DFT results

| Compound | Space group | System | Functional | Remark | Lowest zone-centre optic mode frequency (negative when imaginary) [cm-1] |
|---|---|---|---|---|---|
| SnGe3 | P-3m1 | - | GFN1-xTB (tight binding) | - | 29.30 |
| silicon dioxide | P6_222, No. 180 | +1.5% (10-10) biaxial strain | non-SCC DFTB (tight binding) | - | 21.50 |
| MoSTe | R3m, No. 160 | +1% uniaxial deformation along [1-100] | PET-OMat-S+D3(BJ) (machine-learned potential) | - | 160.7 |
| tungsten trisulphide | Pm-3m, No. 221 | +4.5% (001) biaxial strain | DFT (LDA) | doubtful | -122.5 |